Q: What does r2SCAN+rVV10 give for a C atom (in C2H6N; bonded to 3 H and N; one of 2 alike) of reacted Sn(NMe2)4 (split into C6H18N3Sn (on Ge) and C2H6N (on Ge)) on bare Ge(100), with buckled dimers (p(2×2)) (coverage 0.78 per nm²) (remark: other products may be lower)?
A: The shortest bond length C-H is 1.09 Å, the longest bond length C-H is 1.10 Å, the bond length C-N is 1.45 Å and the height above the adsorbate-free surface's top heavy atom is 1.8 Å.

Q: What does r2SCAN+rVV10 give for a C atom (in CH3Al; bonded to 3 H and Al, and to Ti of the surface) of the adsorbed product of the step AlMe2* → AlMe* + Me* (earlier: AlMe3 monomer dissociates at its bond to Me) on clean (100) surface of TiN (coverage 0.86 per nm²) (remark: the program warned about the relaxation's electronic state; the product may have lower forms)?
A: The shortest bond length C-H is 1.09 Å, the longest bond length C-H is 1.10 Å, the bond length C-Al is 2.03 Å, the bond length C-Ti (to the surface) is 2.65 Å and the height above the adsorbate-free surface's top heavy atom is 2.5 Å.

Task: estimate the r2SCAN+rVV10 result for a C atom (in C7H12HfNO; bonded to 3 H and N; one of 2 alike) of the adsorbed product of the step O-Hf(C5H5)(NMe2)2* + H2O → O-Hf(C5H5)(NMe2)(OH)* + HNMe2 (earlier: HfCp(NMe2)3 binds at O-H and loses NMe2 as HNMe2) on hydroxylated (001) surface of monoclinic ZrO₂ with 7.5 bridging OH groups per nm² (coverage 0.93 per nm²) (remark: the product may have lower forms).
Answer: shortest bond length C-H 1.09 Å, longest bond length C-H 1.10 Å, bond length C-N 1.45 Å and height above the adsorbate-free surface's top heavy atom 2.9 Å

Task: estimate the r2SCAN+rVV10 result for a C atom (in a molecule with no bond to the surface; bonded to 3 H and N; one of 6 alike) of intact adsorbed B(NMe2)3 on (101)-oriented α-cristobalite SiO₂ with a single-silanol surface concentration of 4.9 × 10¹⁴ cm⁻² (coverage 0.61 per nm²).
Answer: shortest bond length C-H 1.09 Å, longest bond length C-H 1.10 Å, bond length C-N 1.46 Å and height above the adsorbate-free surface's top heavy atom 2.1 Å